Computed values

AgAuF4 (C2/c) by r2SCAN+rVV10 → density of states effective mass of holes 6.2 m₀, effective DOS N$_v$ (T = 300 K) 3.9e+20 per cm³, splitting of the top two valence bands 0.00 eV
ZnPtCl6 (C2) by r2SCAN+rVV10 → density of states effective mass of holes 5.0 m₀, effective DOS N$_v$ (T = 300 K) 2.8e+20 per cm³, splitting of the top two valence bands 0.17 eV
GeAsP (C2) by r2SCAN+rVV10 → density of states effective mass of holes 2.0 m₀, effective DOS N$_v$ (T = 300 K) 7e+19 per cm³, splitting of the top two valence bands 0.28 eV
MgB$_{12}$H$_{12}$ (Cc) by r2SCAN+rVV10 → density of states effective mass of holes 3.3 m₀, effective DOS N$_v$ (T = 300 K) 1.5e+20 per cm³, splitting of the top two valence bands 0.00 eV
Ba(SCN)Cl·H$_2$O (Pnma) by r2SCAN+rVV10 → density of states effective mass of holes 20 m₀, effective DOS N$_v$ (T = 300 K) 2.2e+21 per cm³, splitting of the top two valence bands 0.00 eV
InYBr$_4$ (C2/m) by r2SCAN+rVV10 → density of states effective mass of holes 2.3 m₀, effective DOS N$_v$ (T = 300 K) 9e+19 per cm³, splitting of the top two valence bands 1.12 eV
ordered Zr$_{0.5}$Ti$_{0.5}$S$_2$ (C2/m) by r2SCAN+rVV10 → density of states effective mass of holes 2.7 m₀, effective DOS N$_v$ (T = 300 K) 1.1e+20 per cm³, splitting of the top two valence bands 0.01 eV
Sn$_3$Te$_2$Cl$_2$ (C2/m) by r2SCAN+rVV10 → density of states effective mass of holes 0.70 m₀, effective DOS N$_v$ (T = 300 K) 1.5e+19 per cm³, splitting of the top two valence bands 0.94 eV